First-principles data

bare (111)-oriented palladium surface, surface Pd atom (bonded to H and 9 Pd; level with the adsorbate-free surface's top heavy atom; one of 6 alike) beside reacted SiH4 (split into SiH (on Pd) and 3 × H (on Pd)), coverage 0.95 per nm² by r2SCAN ΔSCF on r2SCAN+rVV10 geometries (remark: its lab check passed, but had no case like this; other products may be lower) -> binding energy of the Pd 3d5/2 photoemission line (zero at the Fermi level, calibrated using one measured line) 335.13 eV, Pd 3d5/2 core-level shift with respect to the substrate line 0.04 eV, initial-state contribution to the Pd 3d5/2 core-level shift relative to the substrate peak -0.25 eV, screening component of the substrate-referenced palladium 3d5/2 binding-energy shift 0.29 eV